{"formula": "ordered Hf0.6Ti0.4S2", "sg": "C2/m", "xc": "HISS", "computed lowest direct band-gap energy E_dir [eV]": 1.641}
{"formula": "Zr2N2Te", "sg": "P63/mmc", "case": "(11-20)-oriented surface, 3.7 Å film", "xc": "HSE06 hybrid DFT", "computed lowest direct band-gap energy E_dir [eV]": 1.742}
{"formula": "NaSr3Sb2H", "sg": "Immm", "case": "(100)-oriented surface, 4.7 Å film", "xc": "r2SCAN meta-GGA", "computed lowest direct band-gap energy E_dir [eV]": 1.288}
{"formula": "CaBi2F8", "sg": "I4/mmm", "xc": "MS0", "computed lowest direct band-gap energy E_dir [eV]": 4.157}